Simulation summary

clean, 2×1-reconstructed (001) face of silicon, gain peak (mostly the Si-H stretch of SiH3 bonded to C) in the infrared difference spectrum (after less before, reacting groups only, field normal to the surface, 20 cm-1 line width) of the step SiH4(g) → SiH3* + H* (at the two atoms of one dimer (bare Si and bare C)), 2.4 nm² cell; r²SCAN+rVV10 (remark: not checked against measurements; this method's intensities are noisy on Si and Ge, and weak ones by twofold or more; the structure has an imaginary mode, so may not be a minimum; the product may have lower forms); IR band strength gained per cell, quoted for a single line with the same peak height 31 km/mol
an isolated pair of neutral B and Ir atoms, lowest electronic state found, spin-unrestricted; scalar-relativistic r²SCAN; number of spin-up minus spin-down electrons with the atoms 0.5 Å apart 0.00; number of spin-up minus spin-down electrons with the atoms 0.6 Å apart 0.00; number of spin-up minus spin-down electrons with the atoms 0.7 Å apart 0.00; number of spin-up minus spin-down electrons with the atoms 0.8 Å apart 2; number of spin-up minus spin-down electrons with the atoms 1 Å apart 0.00; number of spin-up minus spin-down electrons with the atoms 1.1 Å apart 0.00
m-HfO2, N dopant on an O site, on the O site with 3 Hf neighbours at a mean 2.08 Å, net spin 1 μB at charge +2 and 0 μB at charge +1, in a metastable form at charge +2; HISS (remark: one charge is never the lowest (negative U); such barriers missed their lab check, and real ones can be far lower); classical electron-capture energy barrier from the crossing of the configuration-coordinate curves, initial charge +2 1.76 eV; Marcus electron-capture barrier, q = +2 1.47 eV
wurtzite Al0.67Sc0.33N with Zn on 8.33% of the cation sites and Si on 8.33% of the cation sites, stress-free, one quasi-random Al24Sc16Si4Zn4N48 cell; HSE06 hybrid DFT (remark: not checked against measurements); cell parameter a 3.258 Å; c-axis lattice parameter 5.022 Å